DFT results

compound & case & functional & remark & result \\
\hline
Cl substituting for Al at the (211) twin boundary in θ-CuAl2 & areal solute density 1.36 atoms/nm² & DFT (r2SCAN) & may include another fault beside the boundary & shortest Cl-Al distance 2.34 Å; Bader charge of the Cl solute -1.05 e; expansion normal to the boundary, relative to the clean one 0.12 Å \\
w-AlN & Ag-on-Al substitution, BTE-RTA, T = 300 K, q = -2, n_def = 1e20 cm⁻³, carrier-phonon scattering not included & HSE06 (partly with r2SCAN force constants) + T-matrix and Boltzmann transport & the same calculation in r2SCAN missed its lab check on dopants that give free carriers; the defect's scattering is probably a little low; from a small supercell, whose images affect the defect strongly & phonon frequency (below which 50% of the heat is carried) 5.6 THz; phonon mean free path (below which 50% of the heat is carried) 84 nm \\